Calculated properties

r2SCAN gives hexagonal DyPdTl (P-62m) a C11 of 140 GPa, a C12 of 84.6 GPa, a C13 of 75.7 GPa, a C33 of 108 GPa and a C44 of 35.9 GPa.

r2SCAN predicts that Mg2Rh4AlSi (P4/mmm) has a number of electrons in occupied 4d states per Rh atom of 8.6, a Rh 4d-band center vs. E<sub>F</sub> (occupied states) of -2.81 eV, a number of electrons in occupied 3p states per Al atom of 2.3, an Al 3p-band center vs. E<sub>F</sub> (occupied states) of -3.75 eV, a number of electrons in occupied 3p states per Si atom of 2.9 and a Si 3p-band center vs. E<sub>F</sub> (occupied states) of -4.55 eV.